Simulation summary

Co7Al in Fm-3m, +0.8% biaxial strain in the (001) plane
functional: DFT (r2SCAN)
net moment: 1.4 μB per atom

LaCoGa5 in P4/mmm
functional: DFT (PBEsol)
computed band gap: 0.0 eV

chalcopyrite CuBSe2 in I-42d
functional: hybrid DFT (HSE06)
onset of strong absorption (10 per μm): 3.651 eV
reflectance at 589 nm: 23.07 %
refractive index at 589 nm: 2.848
extinction coefficient at 589 nm: 0.000
refractive index at 193 nm: 2.104
extinction coefficient at 193 nm: 1.838

NiAgPd3Al in P-6m2
functional: DFT (r2SCAN)
volume: 15 Å³ per atom

Mo3MnSn2C2 in P3m1
functional: DFT (PBEsol)
density of states within about 0.2 eV of the Fermi level: 0.677 states/eV per atom
spin polarisation near the Fermi level: -19.63 %
largest spin moment on one atom: 1.143 μB

CsUAuS3 in Cmcm
functional: DFT-LDA
density of states within about 0.4 eV of the Fermi level: 1.040 states/eV per atom
spin polarisation near the Fermi level: 95.45 %
largest spin moment on one atom: 1.976 μB

Ti3TaC3 in Cmcm, -1.6% biaxial strain in the (010) plane
functional: DFT (r2SCAN)
longest distance from Ta to its first shell of neighbours: 2.164 Å
strain normal to the (010) plane: 1.032 %

CaIn2SiO6 in Cc
functional: rev-vdW-DF2
computed band gap: 2.2 eV

HfCr3N2 in P4mm
functional: DFT (r2SCAN)
remark: doubtful
elastic constant C13: 29.31 GPa
elastic constant C33: 341.0 GPa
elastic constant C44: 127.3 GPa
largest spin moment on one atom: 2.656 μB
Poisson's ratio (Hill average): 0.106
longitudinal speed of sound in a polycrystal: 6.167 km/s

Cs3Na3Sb2 in P3m1
functional: PBE0
computed band gap: 1.2 eV

TaVIr10 in Imm2
functional: SG4
volume: 14 Å³ per atom

HfPdNiAl in P6_3mc
functional: RPA@r2SCAN
energy relative to the P-3m1 structure: 13.00 meV/atom

In4AlP3As2 in I-4m2, on the lattice of In4AlP3Sb2
functional: MACE-MPA-0 (machine-learned potential)
shear modulus (Hill average): 26.34 GPa
Young's modulus (Hill average): 65.63 GPa
elastic constant C11: 83.35 GPa
elastic constant C12: 14.91 GPa
elastic constant C13: 30.82 GPa
elastic constant C33: 67.77 GPa

Si in P4_32_12
functional: DFT (r2SCAN)
elastic constant C33: 131.2 GPa
elastic constant C44: 72.40 GPa
Poisson's ratio (Hill average): 0.177
Vickers hardness (empirical estimate): 10.47 GPa
longitudinal speed of sound in a polycrystal: 8.336 km/s
transverse speed of sound in a polycrystal: 5.220 km/s
measured: Si (Fd-3m): longitudinal speed of sound 9 km/s (293 K); Si (cubic, Fd-3m): Poisson's ratio 0.28; Si (diamond, Fd-3m): Knoop hardness 1150 kgf/mm² (300 K), transverse speed of sound 5845 m/s (298 K)

C6F8O4 in P-1, at 3 GPa
functional: r2SCAN+D4
volume: 10 Å³ per atom

CaMnSb2 in P4/nmm
functional: DFT (r2SCAN)
volume: 26 Å³ per atom

YbNiIn5 in P4/mmm
functional: SCAN+rVV10
remark: doubtful: it includes the strain energy of another functional's geometry
energy of formation: -0.4 eV per atom

BaLaTi2N5 in P4/mmm, +1% uniaxial strain along [001]
functional: DFT (r2SCAN)
volume: 14 Å³ per atom

Ge2Sn3ZnO6 in P4mm, at 1 GPa
functional: DFT (r2SCAN)
hole mass (harmonic mean over directions): 1.464 m_e

NaLiTa2S4 in P-3m1
functional: DFT (PBEsol)
bulk modulus: 90 GPa

cubic double perovskite Ba2BiTaO6, at 2.5 GPa
functional: DFT (r2SCAN)
volume: 16 Å³ per atom

Ge6Si3C in R3m
functional: PET-MAD-S 1.6 (machine-learned potential)
elastic constant C44: 46.27 GPa
Poisson's ratio (Hill average): 0.249
Vickers hardness (empirical estimate): 7.667 GPa
longitudinal speed of sound in a polycrystal: 5.833 km/s
transverse speed of sound in a polycrystal: 3.374 km/s
elastic Debye temperature: 412.1 K

Cd2SnSiP4 in I-4
functional: DFT (r2SCAN)
hole mass (harmonic mean over directions): 0.322 m_e

PbCd4SSe4 in R3m
functional: hybrid DFT (HSE06)
computed smallest direct gap: 1.170 eV

CoNi3Cu2 in P3m1, +2.4% uniaxial strain along [11-20], other dimensions held
functional: PET-OMat-S (machine-learned potential)
energy relative to the unstrained cell: 5.739 meV/atom
uniaxial stress, positive in tension: 6.659 GPa

AuIn2 in Pnma, -1.6% biaxial strain in the (100) plane
functional: DFT (r2SCAN)
lattice constant a: 7.686 Å
lattice constant b: 4.107 Å
lattice constant c: 8.480 Å
density: 10.59 g/cm³
mean distance to the nearest neighbour: 2.792 Å
shortest distance from In to its first shell of neighbours: 2.731 Å
measured: unstrained AuIn2 (Fm-3m): density 10.3 g/cm³

SnW2Se8 in P-3m1
functional: rev-vdW-DF2
density of states within about 0.4 eV of the Fermi level: 0.545 states/eV per atom

Ti3NbAl8 in Cm, +2% uniaxial strain along [010]
functional: WC
density of states within about 0.4 eV of the Fermi level: 0.457 states/eV per atom

WZr2Mo2C5 in R3m, on the lattice of WTi2Mo2C5
functional: DFT (r2SCAN)
computed band gap: 0.0 eV

YOs2GeP in I4mm
functional: hybrid DFT (HSE06)
remark: without LO-TO splitting
top optical phonon: 418 cm⁻¹

Ba4Zr3Se10 in I4/mmm
functional: r2SCAN+D3(BJ)
volume: 30 Å³ per atom

BSc3Al3Sb7 in R3m
functional: DFT (r2SCAN)
volume: 30 Å³ per atom